First-principles data

- HfTiMoAu in P4mm: r²SCAN real part of the dielectric function at 633 nm 8.5, ε″(633 nm) 22
- AcMoN3 in C2/c: r²SCAN hull distance 17 meV per atom, cohesive energy (E_coh) 5.78 eV/atom, ρ_calc 6.96 g/cc, energy of formation including the spin-orbit interaction -1.069 eV/atom
- LaYRhGe in Amm2, No. 38: r²SCAN real part of the dielectric function at 633 nm 3.6, ε″(633 nm) 19
- ZrIrIn2 in Cmcm, No. 63: r²SCAN formation energy per atom -0.48 eV/atom
- Y2Ru5GeB2 in P4/mbm, No. 127: r²SCAN Bader partial charge averaged over Y sites 1.61 e, Bader partial charge averaged over Ru sites -0.48 e, Bader partial charge averaged over Ge sites -0.04 e, Bader partial charge averaged over B sites -0.40 e
- Ni3RuAl4 in P4/mmm, No. 123: r²SCAN wavelength at the reflectance minimum 660 nm, R at the reflectance dip 46 %
- Sr3In4Sn4 in Immm, No. 71: r²SCAN energy width ΔE of the hyperbolic window 0.00 eV, average interband dielectric loss factor ε″ over the 800–2500 nm band 39
- TiWCr2 in Fm-3m, No. 225: r²SCAN unscreened Drude plasma energy 5.65 eV, lowest plasmon excitation energy 10.71 eV, opaque-surface solar absorptance α_sol 43 %, daylight transmittance of a 10 nm film 13 %, average interband dielectric loss factor ε″ over the 800–2500 nm band 16
- C28H34N4 in P-1, No. 2: r2SCAN+rVV10 Bader partial charge averaged over C sites 0.14 e, Bader partial charge averaged over H sites 0.03 e, Bader partial charge averaged over N sites -1.19 e
- Ca2Cu2Al3 in C2/m: r²SCAN worst-axis ρ0λ 22.0 ×10⁻¹⁶ Ω m²
- fcc Sm: r²SCAN shortest Sm–Sm bond length 3.63 angstrom
- V3Mn4Al in Pmmm, No. 47: r²SCAN Vzz at the Al nucleus 1.04 ×10²¹ V/m², asymmetry parameter of the electric field gradient at Al 0.53, abs(CQ) for Al 3.69 MHz, highest nuclear quadrupole resonance frequency of aluminum 1.05 MHz
- C15H24Cl2FeN24O8 in R3, No. 146: r2SCAN+rVV10 Vzz at the Fe nucleus -0.44 ×10²¹ V/m², asymmetry parameter of the electric field gradient at Fe 0.00
- Hf2NiSn in P21/m, No. 11: r²SCAN 5p orbital population per Sn atom (occupied states) 3.2, band center ε_5p − EF of occupied Sn states -2.99 eV
- UWO5 in P2221, No. 17: HSE06 calculated electronic band gap 1.06 eV
- La2RhPt3Zn4 in P-4m2: r²SCAN Bader partial charge averaged over La sites 1.68 e, Bader partial charge averaged over Rh sites -0.67 e, Bader partial charge averaged over Pt sites -1.28 e, Bader partial charge averaged over Zn sites 0.28 e
- BaMgZn2F8 in P-1, No. 2: r²SCAN hull distance 97 meV per atom, cohesive energy (E_coh) 4.37 eV/atom, ρ_calc 4.36 g/cc
- Rh3Ir2Pt3 in Immm, 193Ir Mössbauer spectrum: r²SCAN Ir isomer shift relative to Ir metal 0.08 mm/s
- AcMgTlH in P4/nmm: r²SCAN L* 77, CIELAB a* 0.00, colour coordinate b* -7, C*ab 7
- RbBiZnS3 in P21/m, No. 11: r2SCAN+rVV10 electron effective mass 0.71 m_e
- LiFeF5 in C2/c, No. 15: r2SCAN+U Vzz at the Li nucleus 0.082 ×10²¹ V/m², asymmetry parameter of the electric field gradient at Li 0.19, abs(CQ) for Li 0.080 MHz, highest nuclear quadrupole resonance frequency of lithium 0.040 MHz, Vzz at the Fe nucleus 0.83 ×10²¹ V/m², asymmetry parameter of the electric field gradient at Fe 0.84
- Sc3Hf2Zr in P21/m, No. 11: r²SCAN average Bader volume of Sc 15.1 Å3, average Bader volume of Hf 33.4 Å3, average Bader volume of Zr 28.6 Å3
- TiRh4Al5 in P4/mmm, No. 123: r²SCAN dNN(Rh–Al) 2.56 angstrom, dNN(Ti–Al) 2.82 angstrom
- YScSe3 in C2: r2SCAN+rVV10 calculated electronic band gap 1.01 eV
- Sr2Pd3 in Immm, No. 71: r²SCAN volume 23.3 Å3/atom
- VNi3Zn2 in P4/mmm, No. 123: r²SCAN K0 186 GPa
- C7H12Cl2O in P-1: r2SCAN+rVV10 dNN(C–H) 1.09 angstrom, dNN(C–O) 1.22 angstrom, dNN(C–Cl) 1.78 angstrom
- Zr2GeC MAX phase: r²SCAN average interband dielectric loss factor ε″ over the 800–2500 nm band 21
- Ba2MgFeO6 in Fm-3m, No. 225: r2SCAN+U unscreened Drude plasma energy 1.80 eV, lowest plasmon excitation energy 0.95 eV, width of the transparent region above the plasmon frequency 0.00 eV, opaque-surface solar absorptance α_sol 74 %, daylight transmittance of a 10 nm film 47 %, average interband dielectric loss factor ε″ over the 800–2500 nm band 2.0
- Ba3Ga2SnSi in Imm2, No. 44: r²SCAN Vzz at the Sn nucleus -8.31 ×10²¹ V/m², asymmetry parameter of the electric field gradient at Sn 0.80, Vzz at the Si nucleus 2.67 ×10²¹ V/m², asymmetry parameter of the electric field gradient at Si 0.77
- GdBi2O4Br in P4/mmm, No. 123: r²SCAN antiferromagnetic-to-paramagnetic transition temperature 0.50 K, mean-field transition temperature TMF 1.8 K, Weiss constant θ -3.7 K, energy width of the spin-wave spectrum 0.14 meV, maximum magnon velocity v_max 0.049 km s⁻¹
- beta-MgAgSb in P4/nmm, No. 129: r²SCAN unscreened Drude plasma energy 2.10 eV, smallest principal Drude plasma energy ħω_p 1.92 eV, lowest plasmon excitation energy 13.01 eV, opaque-surface solar absorptance α_sol 55 %, daylight transmittance of a 10 nm film 21 %, energy width ΔE of the hyperbolic window 0.00 eV